Calculated properties

Calculations on an O atom (bonded to 1 In, 1 Ga and 2 Zn; 3.78 Å from the defect) at interstitial H (charge +1; as a hydroxyl; nearest metals In at 2.3 Å, Zn at 2.4 Å, Zn at 2.4 Å, Ga at 2.7 Å and In at 2.8 Å) in InGaZnO4 quenched into the amorphous state at 3 K ps⁻¹ with DFT (r2SCAN) (remark: such values missed their lab check; a learned potential made the glass; includes a lasting rearrangement of the glass) yield a quadrupole coupling C_Q of ¹⁷O of -2.61 MHz and a field-gradient asymmetry η of 0.50.